Calculated properties

| formula | symmetry | method | electron-phonon resistivity at room temperature along the direction of highest conductivity [μΩ·cm] | electrical resistivity anisotropy ratio (max/min) | phonon-limited electrical resistivity at 77 K from the Ziman formula [μΩ·cm] | temperature coefficient of the phonon-limited resistivity at room temperature [% per K] | electron momentum relaxation time at room temperature (Drude model) [fs] | PBEsol plasma energy [eV] |
|---|---|---|---|---|---|---|---|---|
| SnCuSc | F4̄3m | GGA-PBEsol | 29.66 | 1.00 | 4.07 | 0.37 | 55.4 | 1.73 |